First-principles data

## orthorhombic Zr2SiGe (Pmmm)
DFT-PBE results
density of states within about 0.2 eV of the Fermi level: 0.427 states/eV per atom
mean Fermi velocity: 3.990 10⁵ m/s